Calculated properties

When substitutional carbon on the oxygen site (C_O) in triclinic ordered Hf0.5Zr0.5O2 (P-1, no. 2) (ordered alloy, Wyckoff 2i, site environment 1 Hf + 2 Zr + 1 O, d_avg = 2.20 Å, all Δμ = 0 vs. the pure elements) is calculated with rev-vdW-DF2 with HSE06 band edges (remark: not checked against measurements), the formation energy with Fermi level in mid gap is 8.49 eV and the most stable charge with Fermi level in mid gap is 3 e.
We ran HSE06 on r2SCAN+rVV10 geometries on Pca2₁ Hf0.5Zr0.5O2 with an uncompensated oxygen-vacancy concentration of 1.56% of the O sublattice (epitaxial constraint: polar phase (001), biaxial strain -2%, orientation of lowest energy for this phase, 1 SQS, Hf16Zr16O63) (remark: not checked against measurements) and found that its calculated band gap (counting any defect levels) is 2.39 eV.
We ran HSE06 on r2SCAN geometries on Al_Ga at a c-type screw threading dislocation in hexagonal GaN (P6_3mc, no. 186) ([0001] Burgers vector, [0001] line, energetically preferred core among those found, defect–defect distance along the line 10.4 Å) (remark: not checked against measurements) and found that its most stable charge state (at the core, Fermi level at mid-gap) is 0.00 e and its most stable charge state (in the bulk, Fermi level at mid-gap) is 0.00 e.
When nickel at the (10-12)[1-210] symmetric tilt grain boundary in hcp ruthenium (on a Ru site at a distance of 1.3 Å from the grain boundary plane, 1 solute atom per 0.69 nm² of boundary) is calculated with DFT-r2SCAN (remark: this method missed its lab check), the segregation energy from a substitutional site in bulk Ru (negative if bound) is -0.16 eV.
When TiNiSi-type LaPtSn (r2SCAN-relaxed structure, b < a < c) is calculated with LAK + Boltzmann transport with a constant relaxation time (remark: the same calculation in r2SCAN missed its lab check on Hall coefficients for a constant mean free path; the mean Hall coefficient's sign depends on the scattering that is assumed; so anisotropic that a polycrystal's value can lie far from the mean), the ordinary weak-field Hall coefficient at 295 K (negative if electron-like) (field along a) is 7.77 ×10⁻¹⁰ m³/C, the ordinary weak-field Hall coefficient at 295 K (negative if electron-like) (field along b) is -4.11 ×10⁻¹⁰ m³/C, the ordinary weak-field Hall coefficient at 295 K (negative if electron-like) (field along c) is 6.37 ×10⁻¹⁰ m³/C and the ordinary weak-field Hall coefficient at 295 K (negative if electron-like) (averaged over directions) is 3.35 ×10⁻¹⁰ m³/C.
We ran rev-vdW-DF2 on SiH adlayer on the Co(0001) surface (supercell area of 0.85 nm²) and found that its work function (1.2 per nm²) is 5.00 eV, its mean Bader charge per adsorbate (1.2 per nm²) is 0.34 e, its work function (9.4 per nm²) is 4.29 eV, its mean Bader charge per adsorbate (9.4 per nm²) is 0.33 e, its work function (11.8 per nm²) is 4.27 eV and its mean Bader charge per adsorbate (11.8 per nm²) is 0.27 e.
When monoclinic (P21/c) HfO2 with Zr on 25% of the cation sites, the dopants successively filling adjacent cation planes perpendicular to the polar phase's b axis (supercell of Hf24Zr8O64, σij = 0 for all components) is calculated with r2SCAN+rVV10 (remark: not checked against measurements), the energy relative to the polar Pca21 phase is -41.3 meV per formula unit.
We ran DFT-PBEsol on interstitial chlorine (Cl_i) diffusion in zinc blende GaP (path: the lowest for long-range travel, charge +1) (remark: a rival form or path lies close; not checked against measurements) and found that its lowest principal value of the saddle's elastic dipole less the ground state's orientation average (positive if it expands the crystal) is -3.6 eV, its middle principal value of the saddle's elastic dipole less the ground state's orientation average (positive if it expands the crystal) is 4.3 eV and its highest principal value of the saddle's elastic dipole less the ground state's orientation average (positive if it expands the crystal) is 4.6 eV.
When a C atom (in C5MoO5; bonded to O and Mo; one of 3 alike) of the adsorbed product of the step Mo(CO)6 → Mo(CO)5* + CO* on bare Cu(111) surface (surface concentration Γ = 1.14 nm⁻²) is calculated with r2SCAN on r2SCAN+rVV10 geometries (remark: the product may have lower forms), the Bader charge of C (ground state) is 0.84 e, the Bader charge of C (with the core hole, counting its charge) is 0.21 e and the adsorbate's gain of Bader electrons with the core hole (which overstates the charge transfer) is 0.89.
We ran harmonic transition-state theory on rev-vdW-DF2 on the reaction AlBrI* → AlI* + Br* on Al-terminated Al3Ta(110) (remark: this method missed its lab check on barriers; the surface itself rearranges) and found that its log10 of the backward rate constant in s⁻¹ (300 °C, per site at unit coverages) is 12.4.
When the reaction Ni(tmeda)Cl2(g) + 4 SiH3Cl(g) → NiSi(s) + tmeda(g) + 3 SiCl2(g) + 6 H2(g) (tmeda: tetramethylethylenediamine) is calculated with optB88-vdW//rev-vdW-DF2 (remark: this method missed its lab check, putting depositions too far uphill), the electronic reaction energy is 2.19 eV, the reaction free energy with each gas at 1 bar (200 °C) is -1.40 eV, the reaction free energy with each gas at 1 bar (300 °C) is -2.05 eV and the reaction free energy with each gas at 1 bar (400 °C) is -2.71 eV.
When a free-standing (001) film of 6 cation layers cut from polar orthorhombic (Pca21) ZrO2 (polar axis c, with 1 HCl taken up on each face per 27 Å² cell, faces named by its polarization as cut) is calculated with r2SCAN+rVV10 (remark: not checked against measurements; the film left that phase as it relaxed, and what it became depends on the search; sensitive to the arrangement of H; the k-mesh can miss a band edge), the ionisation energy (polarization's positive face) is 7.25 eV, the ionisation energy (polarization's negative face) is 7.51 eV, the electron affinity (polarization's positive face) is 3.29 eV, the electron affinity (polarization's negative face) is 3.55 eV and the calculated band gap (counting any surface states) is 3.96 eV.
We ran PBEsol on r2SCAN+rVV10 geometries on an unsupported (100) nanosheet comprising 8 cationic layers of t-HfO2 (P42/nmc) (hkl in the 3.6 × 3.6 × 5.2 Å cell setting, 3 NH3/37 Å² adsorbed on each face) (remark: not checked against measurements; rough, as the bare film leaves this phase) and found that its energy change from the bare film (per NH3 taken up, negative if favorable) is -0.780 eV.
When aqueous-phase rupture of the Si–O linkage by H3PO4 in zirconium silicate modeled as the cluster Si(OH)3-OZr(OH)3 (with 3 extra explicit water molecules and 1 M etchant, via an associative route) is calculated with PBE0-D3(BJ)/SMD//B3LYP-D4 (remark: this method missed its lab check; the change with temperature is unreliable; the metal has fewer neighbors than in many solids, so may react far more easily than its film; the metal may hold too few waters; forms with a further bridge, which can be much lower, were left out), the log10 of the Eyring rate per bond in s⁻¹ (80 °C, 1 mol/L of etchant) is 1.7 and the log10 of the Eyring rate per bond in s⁻¹ (160 °C, 1 mol/L of etchant) is 3.7.
When Si-terminated fluorite CoSi2(100) roughened by 0.5 monolayer of its own atoms on random lattice sites (averaged over 2 configurations, surface cell area 113 Å²) is calculated with r2SCAN + Boltzmann transport (remark: this method missed its lab check on pure metals; the bare face reconstructs in this cell), the diffuseness 1 - p of electron scattering (share of drift momentum lost, 0 if specular) is 0.726 and the added resistivity times thickness per surface of a thick film is 11.89 μΩ cm nm.
When a rocksalt MgO/BeO (110) superlattice (5/1 cation-layer stacking, stress-free) is calculated with DFT-PBEsol (remark: not checked against measurements), the energy relative to 0.833 rock-salt MgO + 0.167 wurtzite BeO is 167.7 meV per formula unit.
We ran DFT-r2SCAN on an In atom (bonded to 5 O; 3.93 Å from the defect) at interstitial H (charge -1; as a hydroxyl; nearest metals Ga at 2.4 Å, Zn at 2.7 Å, In at 2.7 Å, Ga at 2.9 Å and Ga at 3.0 Å) in amorphous InGaZnO4 (remark: not checked against measurements; a learned potential made the glass; metals trap two of the electrons, and in HSE06 such forms are almost never as stable as charge +1; includes a lasting rearrangement of the glass; without the cell's charged background, about 0.2 eV higher per unit of positive charge; with the core hole its sign may differ) and found that its initial-state In 1s binding-energy shift (relative to its element's mean in the defect-free film) is 0.15 eV and its initial-state In 1s binding-energy shift (relative to the same atom without the defect) is 0.04 eV.
We ran transition-state theory with Eckart tunneling on ωB97M-V//ωB97X-D3(BJ) on the vapor-phase conversion of Zn(CH3)2 and SiH2Cl2 into Zn(CH3)Cl and SiH2ClCH3 by exchange of ligands (remark: not checked against measurements) and found that its log10 of the rate constant in cm³ molecule⁻¹ s⁻¹ (100 °C, high-pressure limit) is -28.3, its log10 of the rate constant in cm³ molecule⁻¹ s⁻¹ (200 °C, high-pressure limit) is -25.3, its log10 of the rate constant in cm³ molecule⁻¹ s⁻¹ (300 °C, high-pressure limit) is -23.4 and its log10 of the rate constant in cm³ molecule⁻¹ s⁻¹ (400 °C, high-pressure limit) is -22.0.
We ran DD-r2SCAN on platinum in an interstitial position (Pt_i) in alpha-quartz SiO2 (P3_221, no. 154) (ground-state structure at each charge state q) (remark: the supercell may bias an open shell's anisotropy; not checked against measurements) and found that its lowest principal value of the elastic dipole (positive if it expands the crystal) (charge +1, Fermi level at the valence band top) is 2.1 eV, its middle principal value of the elastic dipole (positive if it expands the crystal) (charge +1, Fermi level at the valence band top) is 3.2 eV and its highest principal value of the elastic dipole (positive if it expands the crystal) (charge +1, Fermi level at the valence band top) is 6.8 eV.
We ran optB88-vdW//rev-vdW-DF2 on the reaction PH2* → PH* + H* on Al/Co-terminated CoAl(110) (remark: not checked against measurements) and found that its reaction energy (each species adsorbed separately) is -0.25 eV.
When polar orthorhombic ZrO2 (space group 29) with cation-site Dy at 18.8% and compensating O vacancies on 4.69% of the O sublattice (zero external stress, one Zr26Dy6O61 SQS supercell, one domain, index 1 for the long axis and 3 for the polar axis, pointing along P relative to fluorite) is calculated with DFT-r2SCAN (remark: not checked against measurements; the polar phase is strongly distorted; a more distorted form of the stress-free polar phase is lower), the elastic constant C11 is 299 GPa, the elastic constant C22 is 369 GPa, the elastic constant C33 is 370 GPa, the elastic constant C23 is 127 GPa, the elastic constant C13 is 96 GPa and the elastic constant C12 is 121 GPa.
When the reaction CH2C(C)CH* + O* → CHC(C)CH* + OH* on Mo(111) is calculated with r2SCAN+rVV10//rev-vdW-DF2 (remark: the same calculation in rev-vdW-DF2 missed its lab check), the activation barrier from the separately adsorbed reactants is 1.72 eV.
When the gas-phase dissociative ionization e⁻ + ScCl2(OEt) → ScCl2 + OEt⁺ (rearranged) + 2 e⁻ is calculated with B2GP-PLYP-D3(BJ)//ωB97X-D3(BJ) (remark: not checked against measurements), the thermochemical threshold energy at 0 K is 11.60 eV.
We ran ωB97M-V//r2SCAN+rVV10 on the reaction Al(C2H5)2* + F* + C2H6(g) → Al(C2H5)3* + HF(g) at a top Al atom (originally bonded to 3 O and 3 F) on fluorinated α-Al2O3(0001), with 15.3 F per nm² (1.37 nm² cell) (remark: not checked against measurements) and found that its reaction energy of the ligand's uptake is 3.14 eV.
We ran PBE0-D3(BJ)//ωB97X-D3(BJ) on gaseous TiCl(NH2)3 (name: triamidochlorotitanium) (remark: not checked against measurements) and found that its vertical ionization energy is 9.34 eV, its adiabatic ionization energy is 8.50 eV, its vertical electron affinity is -0.10 eV, its adiabatic electron affinity is 0.77 eV and its anion vertical detachment energy is 1.38 eV.
When dissociative ionization of gaseous HfOBr2 into HfBr2 + O⁺ + 2 e⁻ by electron impact is calculated with r2SCAN-D4//ωB97X-D3(BJ) (remark: not checked against measurements), the thermochemical threshold energy at 0 K is 21.20 eV.
When a surface O atom (bonded to H and Ga; level with the surface's top heavy atom; one of 6 alike) of GaAs(110), with one OH on each top Ga and one H on each top As is calculated with r2SCAN on r2SCAN+rVV10 geometries (remark: the surface is metastable, as it has a lower form), the Bader charge of O (ground state) is -1.28 e and the Bader charge of O (with the core hole, counting its charge) is -0.77 e.
When the gas-phase dissociative ionization e⁻ + SiMe3(SMe) → SiMe2(SMe) + CH3⁺ + 2 e⁻ is calculated with r2SCAN-D4//ωB97X-D3(BJ) (remark: not checked against measurements), the thermochemical threshold energy at 0 K is 13.67 eV.
We ran scalar-relativistic r2SCAN on a free pair of neutral zinc and arsenic atoms (lowest unrestricted SCF solution located) and found that its expectation value of S² (1.2 Å apart) is 0.75, its expectation value of S² (1.3 Å apart) is 0.75, its expectation value of S² (1.4 Å apart) is 0.75, its expectation value of S² (1.5 Å apart) is 0.76, its expectation value of S² (1.6 Å apart) is 0.76 and its expectation value of S² (1.8 Å apart) is 0.76.
When gaseous TiCpF (name: (cyclopentadienyl)fluorotitanium) is calculated with CCSD(T)//ωB97X-D3(BJ) (remark: not checked against measurements; a ground state's spin is unsure), the adiabatic electron affinity is 0.39 eV and the anion vertical detachment energy is 0.41 eV.
When one CO molecule in hydrogenated amorphous silicon carbide (SiC:H) with 42% H (modelled as Si40C44H60) (at one cell's bottleneck, in a ring of 12 Si and 12 C atoms, centred 1.31 Å from the nearest atom of the undisturbed glass, closest contact C to H 2.06 Å) is calculated with r2SCAN+rVV10 (remark: the glass is a bond-switching model; for the intact gas, which may also react with the glass), the length of the hop over the barrier is 4.5 Å, the largest net move of an atom of the glass in the hop over the barrier is 0.4 Å, the barrier of that single hop from its shallower side (at coarser settings) is 1.09 eV and the barrier of that single hop from its deeper side (at coarser settings) is 1.62 eV.
When an oxygen vacancy in an O-rich Mo(110)/m-HfO2(010)/Mo(110) stack (5.6 additional O per nm²) (interface #1, 4.4 Å from the electrode's outermost atomic layer, in the monoclinic phase of HfO2, CN = 4 (Hf), 9.4×10¹³/cm²) is calculated with LAK (remark: one site in one model), the number of Bader electrons that the electrode gains from the defect is 0.01.